With transition-state theory on optB88-vdW//r²SCAN+rVV10 (no better than guessing on published processes), we obtain for the initial uptake of bis(cyclopentadienyl)ruthenium with no inhibitor on bare Ru(0001) versus amorphous Si3N4 with 4.3 F and 4.3 NH per nm² (precursor at 10 Pa) (remark: r2SCAN+rVV10 missed its lab check on sticking probabilities; first steps on ideal surfaces, not a film's selectivity; one patch of a glass that a learned potential made; the limits are for a further step that takes 1 s or no time; the slab has a lower form; this approach missed its lab check on selectivity; uptake on Ru(0001) may be too high; uptake on fluorinated Si3N4 may be too high) a lower limit of log10 of the uptake rate on Ru(0001) over that on fluorinated Si3N4 (150 °C) of 22.3 and a upper limit of log10 of the uptake rate on Ru(0001) over that on fluorinated Si3N4 (150 °C) of 24.8.